crystal, space group, theory, result
Sc3TaAl8, No. 160, DFT (r2SCAN), number of 3d electrons per scandium atom in filled states 1.9; DOS-weighted average of E − EF over occupied Sc 3d states -1.61 eV; number of 5d electrons per tantalum atom in filled states 4.1; DOS-weighted average of E − EF over occupied Ta 5d states -1.78 eV; number of 3p electrons per aluminum atom in filled states 2.4; DOS-weighted average of E − EF over occupied Al 3p states -3.77 eV
Ru5IrGa6, Immm, DFT (r2SCAN), number of 4d electrons per ruthenium atom in filled states 7.5; DOS-weighted average of E − EF over occupied Ru 4d states -2.05 eV; number of 5d electrons per iridium atom in filled states 8.1; DOS-weighted average of E − EF over occupied Ir 5d states -2.84 eV; number of 4s electrons per gallium atom in filled states 0.9; DOS-weighted average of E − EF over occupied Ga 4s states -7.59 eV
indium, No. 225, DFT (r2SCAN), number of 5s electrons per indium atom in filled states 1.3; DOS-weighted average of E − EF over occupied In 5s states -4.49 eV; number of 5p electrons per indium atom in filled states 1.7; DOS-weighted average of E − EF over occupied In 5p states -3.68 eV
HP-divanadyl pyrophosphate, -, r2SCAN+U, number of 3d electrons per vanadium atom in filled states 3.0; VBM-referenced center of mass of the occupied V 3d partial DOS -3.08 eV; number of 3p electrons per phosphorus atom in filled states 1.1; VBM-referenced center of mass of the occupied P 3p partial DOS -6.64 eV; number of 2p electrons per oxygen atom in filled states 4.9; VBM-referenced center of mass of the occupied O 2p partial DOS -3.98 eV
Rb2ClF6, No. 139, DFT (r2SCAN), number of 4p electrons per rubidium atom in filled states 6.0; VBM-referenced center of mass of the occupied Rb 4p partial DOS -7.66 eV; number of 3p electrons per chlorine atom in filled states 3.1; VBM-referenced center of mass of the occupied Cl 3p partial DOS -6.34 eV; number of 2p electrons per fluorine atom in filled states 5.5; VBM-referenced center of mass of the occupied F 2p partial DOS -2.53 eV
HoMoO4Br, No. 2, DFT (r2SCAN), number of 5d electrons per holmium atom in filled states 1.2; VBM-referenced center of mass of the occupied Ho 5d partial DOS -3.87 eV; number of 4d electrons per molybdenum atom in filled states 3.4; VBM-referenced center of mass of the occupied Mo 4d partial DOS -5.38 eV; number of 2p electrons per oxygen atom in filled states 4.7; VBM-referenced center of mass of the occupied O 2p partial DOS -3.72 eV
Ti2Ir3In, No. 123, DFT (r2SCAN), number of 3d electrons per titanium atom in filled states 2.8; DOS-weighted average of E − EF over occupied Ti 3d states -3.16 eV; number of 5d electrons per iridium atom in filled states 8.0; DOS-weighted average of E − EF over occupied Ir 5d states -3.45 eV; number of 5s electrons per indium atom in filled states 1.0; DOS-weighted average of E − EF over occupied In 5s states -7.20 eV
La2Rh3PdP4, No. 115, DFT (r2SCAN), number of 5d electrons per lanthanum atom in filled states 2.3; DOS-weighted average of E − EF over occupied La 5d states -3.06 eV; number of 4f electrons per lanthanum atom in filled states 0.2; DOS-weighted average of E − EF over occupied La 4f states -2.14 eV; number of 4d electrons per rhodium atom in filled states 8.3; DOS-weighted average of E − EF over occupied Rh 4d states -3.17 eV
SrAg4In2Al, R-3m, DFT (r2SCAN), number of 3p electrons per aluminum atom in filled states 2.4; DOS-weighted average of E − EF over occupied Al 3p states -3.84 eV
RuIrZn6, No. 25, DFT (r2SCAN), number of 4d electrons per ruthenium atom in filled states 8.1; DOS-weighted average of E − EF over occupied Ru 4d states -1.98 eV; number of 5d electrons per iridium atom in filled states 8.6; DOS-weighted average of E − EF over occupied Ir 5d states -2.76 eV; number of 3d electrons per zinc atom in filled states 10; DOS-weighted average of E − EF over occupied Zn 3d states -7.58 eV
Cs3TiTe3, No. 12, r2SCAN+rVV10, number of 5p electrons per tellurium atom in filled states 5.0; VBM-referenced center of mass of the occupied Te 5p partial DOS -2.30 eV
RbAgPaSe3, Cmcm, r2SCAN+rVV10, number of 4p electrons per rubidium atom in filled states 6.0; VBM-referenced center of mass of the occupied Rb 4p partial DOS -11.74 eV; number of 4d electrons per silver atom in filled states 9.7; VBM-referenced center of mass of the occupied Ag 4d partial DOS -4.88 eV; number of 6d electrons per protactinium atom in filled states 2.5; number of 5f electrons per protactinium atom in filled states 1.9
CsNiIrF6, Imma, r2SCAN+U, number of 2p electrons per fluorine atom in filled states 5.6; VBM-referenced center of mass of the occupied F 2p partial DOS -5.11 eV
PrAlH6, No. 166, DFT (r2SCAN), number of 5d electrons per praseodymium atom in filled states 1.8; VBM-referenced center of mass of the occupied Pr 5d partial DOS -2.66 eV; number of 3p electrons per aluminum atom in filled states 1.8; VBM-referenced center of mass of the occupied Al 3p partial DOS -3.30 eV; number of 1s electrons per hydrogen atom in filled states 1.2; VBM-referenced center of mass of the occupied H 1s partial DOS -2.69 eV
Ag3TaF8, No. 21, r2SCAN+rVV10, number of 4d electrons per silver atom in filled states 9.9; VBM-referenced center of mass of the occupied Ag 4d partial DOS -1.49 eV; number of 5d electrons per tantalum atom in filled states 2.0; VBM-referenced center of mass of the occupied Ta 5d partial DOS -6.27 eV; number of 2p electrons per fluorine atom in filled states 5.6; VBM-referenced center of mass of the occupied F 2p partial DOS -4.46 eV
YHfIr, No. 62, DFT (r2SCAN), number of 4d electrons per yttrium atom in filled states 2.0; DOS-weighted average of E − EF over occupied Y 4d states -2.17 eV; number of 5d electrons per hafnium atom in filled states 3.0; DOS-weighted average of E − EF over occupied Hf 5d states -2.29 eV; number of 5d electrons per iridium atom in filled states 8.0; DOS-weighted average of E − EF over occupied Ir 5d states -3.03 eV
lithium hexafluorohafnate, No. 162, DFT (r2SCAN), number of 5d electrons per hafnium atom in filled states 1.4; VBM-referenced center of mass of the occupied Hf 5d partial DOS -2.31 eV; number of 2p electrons per fluorine atom in filled states 5.6; VBM-referenced center of mass of the occupied F 2p partial DOS -1.24 eV
Ti2Nb4C3Sb3, No. 15, DFT (r2SCAN), number of 3d electrons per titanium atom in filled states 2.9; DOS-weighted average of E − EF over occupied Ti 3d states -2.71 eV; number of 4d electrons per niobium atom in filled states 4.2; DOS-weighted average of E − EF over occupied Nb 4d states -3.35 eV; number of 2p electrons per carbon atom in filled states 3.3; DOS-weighted average of E − EF over occupied C 2p states -4.24 eV
Sc5Ru4Sn, P4/mmm, DFT (r2SCAN), number of 5p electrons per tin atom in filled states 3.0; DOS-weighted average of E − EF over occupied Sn 5p states -3.07 eV
Cs4LiPu3O12, No. 87, r2SCAN+U, number of 2p electrons per oxygen atom in filled states 4.6; VBM-referenced center of mass of the occupied O 2p partial DOS -2.29 eV
Ba2Ag3ZnAl4, No. 115, DFT (r2SCAN), number of 3p electrons per aluminum atom in filled states 2.7; DOS-weighted average of E − EF over occupied Al 3p states -2.16 eV
Li3BiO3, No. 2, DFT (r2SCAN), number of 6s electrons per bismuth atom in filled states 1.5; VBM-referenced center of mass of the occupied Bi 6s partial DOS -8.27 eV; number of 6p electrons per bismuth atom in filled states 1.7; VBM-referenced center of mass of the occupied Bi 6p partial DOS -2.99 eV; number of 2p electrons per oxygen atom in filled states 5.2; VBM-referenced center of mass of the occupied O 2p partial DOS -1.80 eV
YRh2Ga3, No. 63, DFT (r2SCAN), number of 4d electrons per yttrium atom in filled states 1.9; DOS-weighted average of E − EF over occupied Y 4d states -2.53 eV; number of 4d electrons per rhodium atom in filled states 8.4; DOS-weighted average of E − EF over occupied Rh 4d states -2.85 eV; number of 4s electrons per gallium atom in filled states 1.1; DOS-weighted average of E − EF over occupied Ga 4s states -7.14 eV
ScTaNb2C4, No. 10, DFT (r2SCAN), number of 3d electrons per scandium atom in filled states 1.9; number of 5d electrons per tantalum atom in filled states 3.6; number of 4d electrons per niobium atom in filled states 3.8; number of 2p electrons per carbon atom in filled states 3.3; DOS-weighted average of E − EF over occupied C 2p states -3.92 eV